Computed values

the gas-phase ligand exchange In(CH3)3 + AlCl3 → In(CH3)2Cl + Al(CH3)Cl2
functional: CCSD(T)//ωB97X-D3(BJ)
remark: not checked against measurements
reaction enthalpy at 298 K: -19.7 kJ/mol

gas-phase reaction Ga(NEtMe)3 + H2S → Ga(NEtMe)2(SH) + HNEtMe
functional: ωB97M(2)//PBE0-D3(BJ)
remark: not checked against measurements
reaction enthalpy at 298 K: -60.7 kJ/mol